Computed values

Q: What does PBEsol (partly with r2SCAN force constants) + T-matrix and Boltzmann transport give for Zn on Si's site in 3C-SiC [F-43m] (neutral, 2 unpaired electrons) (remark: the same calculation in r2SCAN missed its lab check; leaves out scattering by the defect's spin or reorientation; may not be converged in the phonon mesh; rough, as its spin state depends on the k-points)?
A: The κph (T = 300 K, n_def = 1 × 10¹⁷ cm⁻³) is 478 W/(m K), the lattice thermal conductivity at 300 K for a defect concentration of 1 × 10¹⁸ cm⁻³ is 448 W/(m K), the lattice heat conductivity for 1 × 10¹⁹ defects per cubic centimeter at 300 K is 343 W/(m K) and the lattice heat conductivity for 1 × 10²⁰ defects per cubic centimetre at 300 K is 179 W/(m K).